| Compound | Space group | Theory | Theoretical energy band gap [eV] |
|---|---|---|---|
| K2BaI4 | C2/m, no. 12 | HSE06 | 4.51 |
| CaLa2YAs4 | P2/m, no. 10 | r2SCAN+rVV10 | 0.00 |
| Mg3Mo2O8(OH)2 | P21/c, no. 14 | HSE06 | 5.65 |
| BaLa2H8 | Immm, no. 71 | HSE06 | 2.34 |
| CaFe2(SeO3)4 | P1 | HSE06 | 3.33 |
| TiCuZn11 | C2/m, no. 12 | r2SCAN | 0.00 |
| MnRh4CuIn2 | P4/mmm, no. 123 | r2SCAN | 0.00 |
| Sr8PdRh3O16 | I-4, no. 82 | r2SCAN | 0.00 |
| PbCdMn2F8 | Cmmm, no. 65 | r2SCAN+U | 3.23 |
| NaSrBO3 | P21/c | HSE06 | 5.68 |
| MnH2Cl2 | C2/m, no. 12 | r2SCAN+U+rVV10 | 3.89 |
| KPb2NpBr8 | P2/m, no. 10 | HSE06 | 3.11 |